{"compound": "aqueous-phase hydrolysis of the Ti-O linkage by water in the Ti(OH)3-OTi(OH)3 cluster representing TiO2", "system": "extra explicit H2O: 6, medium: pure water, reaction: hydrolysis", "method": "LC-ωPBE-D3(BJ)/SMD//B3LYP-D4", "remark": "this method missed its lab check; the metal has fewer neighbors than in many solids, so may react far more easily than its film; the metal may hold too few waters; ωB97M-V's barriers on metals are below measured ones; forms with a further bridge, which can be much lower, were left out", "Gibbs energy of activation at 25 °C taken as the largest increase from the reactants or any preceding minimum [kJ mol⁻¹]": 27.7, "common logarithm of the transition-state theory (TST) rate per bond per second in pure water at 25 °C": 7.9}